Computed values

When an H atom (neighbours Zn at 1.59 Å (which has 3 O), Zn at 1.72 Å (3 O); nearest O at 2.42 and 2.46 Å) at interstitial H (charge -1; as H on metal; nearest metals Zn at 1.6 Å, Zn at 1.7 Å, In at 3.0 Å, Zn at 3.0 Å and In at 3.1 Å) in non-crystalline In-Zn oxide of metal composition In:Zn = 1:3 is calculated with LAK on r2SCAN geometries (remark: such values missed their lab check, which had only other elements; a learned potential made the glass; the structure isn't a minimum in HSE06; usually not the lowest form at this charge; the sign means little, as η is near 1), the ²H QCC (C_Q) is 0.050 MHz and the EFG asymmetry parameter η is 0.92.